{"formula": "NF3 on the bare (111) surface of bixbyite Y2O3", "case": "molecular adsorption, coverage 0.52 nm⁻²", "xc": "rev-vdW-DF2//r2SCAN+rVV10", "remark": "not checked against measurements; at best metastable, as a reacted form is lower in r2SCAN+rVV10", "adsorption energy (negative if bound) [eV]": -0.37}
{"formula": "H2O adsorbed on bare cubic TaN(100), distorted", "case": "coverage 0.65 per nm², intact", "xc": "RPBE", "remark": "the same calculation in r2SCAN+rVV10 missed its lab check; the thin slab distorts; the surface is metastable, as it has a lower form; at best metastable, as a reacted form is lower in r2SCAN+rVV10", "adsorption energy (negative if bound) [eV]": -0.47}
{"formula": "HF adsorbed on Al-terminated θ-CuAl2(001)", "xc": "rev-vdW-DF2", "remark": "this method missed its lab check; some starts fell apart, so it may be short-lived", "adsorption energy (negative if bound) [eV]": -0.20}
{"formula": "atomic N adsorbed on amorphous HfO2 with 6.7 F per nm²", "case": "θ = 0.84 nm⁻²", "xc": "ωB97M-V//r2SCAN+rVV10", "remark": "not checked against measurements; one small patch, and a learned potential made the glass; the surface is metastable, as it has a lower form; a bond of the surface opens", "adsorption energy (negative if bound) [eV]": -1.43, "adsorption energy (against half a free N2 molecule) [eV]": 3.57}
{"formula": "WF6 adsorbed on α-cristobalite SiO2(101) with 2.4 OSiMe3 and 2.4 OH per nm²", "case": "coverage 0.61 per nm², intact", "xc": "r2SCAN+rVV10", "remark": "not checked against measurements; one of several forms of this termination", "adsorption energy (negative if bound) [eV]": -0.37}
{"formula": "Al(hfac)(CH3)2 adsorbed on Ru(0001)", "case": "hfac: hexafluoroacetylacetonate", "xc": "rev-vdW-DF2", "remark": "this method missed its lab check; some starts fell apart, so it may be short-lived", "adsorption energy (negative if bound) [eV]": -2.75, "formation energy (against Al(s), CH4(g), H2O(g), HF(g) and H2(g)) [eV]": 6.41}
{"formula": "H2S adsorbed on bare bixbyite In2O3(111)", "case": "coverage 0.56 per nm², intact", "xc": "RPA+rSE@PBEsol//r2SCAN+rVV10", "remark": "at best metastable, as a reacted form is lower in r2SCAN+rVV10", "adsorption energy (negative if bound) [eV]": -0.62}
{"formula": "H2 on an unpassivated Ge(100) wafer surface, p(2×2) with buckled dimers", "case": "molecular adsorption, coverage 0.78 nm⁻²", "xc": "RPBE-D3//r2SCAN+rVV10", "remark": "the same calculation in r2SCAN+rVV10 missed its lab check", "adsorption energy (negative if bound) [eV]": -0.06}